Computed values

Within HSE06, RbSiTe2 (I4/mcm) (remark: doubtful: it includes the strain energy of another functional's geometry) is found to have a formation energy per atom of -0.41 eV per atom.
Lu2FeO4 (I4/mmm) was studied in PBEsol, where its formation energy per atom equals -2.56 eV per atom.